We ran PBEsol on HSE06 geometries on a pair made of a Sr dopant on a Zr site and a Ta dopant on a Zr site (Sr_Zr–Ta_Zr) in monoclinic zirconium(IV) oxide (charge -2, spin 1/2, about C1 symmetry, nucleus: Zr with 7 O at 1.99 to 2.32 Å, 3.92 Å from the atom with the most spin) (remark: hardly checked against measurements for such a metal; the isotropic part lacks core polarization) and found that its ⁹¹Zr anisotropic hyperfine coupling constant b (A∥ = a + 2b) is 1.93 MHz.